First-principles data

r2SCAN+U predicts that orthorhombic V3O2F5 in #71 has a ΔHf of -2.87 eV atom⁻¹.

DFT-r2SCAN predicts that SrRh12B6 in R-3m has a ΔHf of -0.39 eV atom⁻¹.